Compound & Space group & Case & Method & Remark & Result \\
\hline
HgPb4SSe4 & R3m & - & TASK & - & electron band mass 0.18 m₀ \\
CoV & Cmmm & - & vdW-DF3-opt2 & - & mean atomic volume 11.4 A^3/atom \\
MoNbTa2S8 & Pmm2 & - & r²SCAN+D3(BJ) & - & calculated band gap 0.00 eV \\
SnSrSe2 & Cm & - & GGA-PBEsol & - & formation energy per atom -1.26 eV atom⁻¹ \\
GaMg2KO4 & I-42m & - & r²SCAN50+SOC & - & calculated band gap 7.77 eV \\
Zn6S2TeSe3 & P1 & -0.75% uniaxial strain along [001] & GGA-PBEsol & - & lowest zone-center optical phonon frequency (negative if imaginary) 54.08 cm^-1; relative permittivity ε_r (electronic contribution, averaged over directions) 7.324; directionally averaged long-wavelength refractive index 2.706 \\
CuSiAsS & R3m & - & HSE & - & mean atomic volume 19.3 A^3/atom \\
TaPt & P4/mmm & - & WC & doubtful: it includes the strain energy of another functional's geometry & formation energy per atom -0.67 eV atom⁻¹ \\